Computed values

[HSE06+D3(BJ)] Hf2Se3Te [Pm], neutral O interstitial, 24-atom cell, from the pure elements (remark: doubtful: it includes the strain energy of another functional's geometry): formation energy = -2.02 eV
[SG4] KBaTa2O6 [Fm-3m], neutral K interstitial, 30-atom cell, from the pure elements (remark: doubtful: it includes the strain energy of another functional's geometry): formation energy = 5.84 eV
[SOGGA11] tetragonal cesium vanadium oxide Cs2V5O13 [No. 107], neutral interstitial Ne atom (Ne(i)), 40-atom supercell, elemental reference states (remark: doubtful: it includes the strain energy of another functional's geometry): formation energy = 0.18 eV
[HSE] orthorhombic titanium molybdenum silicide Ti4MoSi3 [No. 65], neutral interstitial O atom (O(i)), 32-atom supercell, elemental reference states (remark: doubtful: it includes the strain energy of another functional's geometry): formation energy = -3.39 eV
[HSE] cubic Ru-Ir compound RuIr3 [No. 221], neutral Ir-on-Ru antisite defect (Ir(Ru)), supercell of 32 atoms, under ruthenium-rich conditions (remark: doubtful: it includes the strain energy of another functional's geometry): formation energy = 0.21 eV
[r2SCAN+rVV10] tetragonal Mn-Au-Al compound MnAu2Al [No. 123], neutral Mn-on-Al antisite defect (Mn(Al)), 32-atom supercell, elemental reference states (remark: not the ground state; doubtful: it includes the strain energy of another functional's geometry): formation energy = 0.02 eV
[MACE-MPA-0+D3(BJ) (machine-learned potential)] orthorhombic europium gallium oxide Eu3GaO6 [No. 36], neutral O-site vacancy (V(O)) (site 4 of 4), 40-atom supercell, elemental reference states: formation energy = 1.66 eV
[GGA-PBEsol] TaIr5Al4 [P4/mmm], neutral Ta-on-Al antisite (site 1 of 2), 40-atom cell, from the pure elements (remark: doubtful): formation energy = 1.36 eV
[r²SCAN] tetragonal W-Pd-In compound WPd12In3 [No. 123], neutral Pd-site vacancy (V(Pd)) (site 2 of 5), 32-atom supercell, elemental reference states: formation energy = 1.33 eV
[r2SCAN+rVV10] RuRhCo [I4mm], neutral Co-on-Rh antisite, 27-atom cell, from the pure elements (remark: doubtful: it includes the strain energy of another functional's geometry): formation energy = 0.46 eV
[PBEsol+D3(BJ)] NaBaBO3 [C2/m], neutral Ba vacancy, 48-atom cell, from the pure elements (remark: doubtful: it includes the strain energy of another functional's geometry): formation energy = 8.96 eV
[rVV10] trigonal zirconium tin platinum selenide Zr2SnPtSe8 [No. 156], neutral Se self-interstitial (Se(i)), 36-atom supercell, elemental reference states: formation energy = 1.44 eV
[MACE-MPA-0 (machine-learned potential)] Fe4Pt5 [I4/mmm], neutral Fe vacancy, 27-atom cell, Pt-rich: formation energy = 1.19 eV
[r2SCAN+SOC] tetragonal Hf-Mo-Pd compound Hf4MoPd3 [No. 123], neutral Hf-on-Mo antisite defect (Hf(Mo)), 32-atom supercell, elemental reference states (remark: doubtful: it includes the strain energy of another functional's geometry): formation energy = 0.92 eV
[r²SCAN] TaW2MoSe8 [P-6m2], neutral W vacancy, 36-atom cell, from the pure elements (remark: doubtful: it includes the strain energy of another functional's geometry): formation energy = 5.05 eV
[SevenNet-0 (machine-learned potential)] NaCaYF6 [P3], neutral F vacancy (next to 1 Ca, 8 F, 1 Na and 2 Y), 27-atom cell, from the pure elements: formation energy = 6.20 eV